1. Cd5SSe3Te (space group R3m), +2.4% uniaxial strain along [11-20], other dimensions held: LDA energy relative to the unstrained cell 4.067 meV/atom, uniaxial stress, positive in tension 1.972 GPa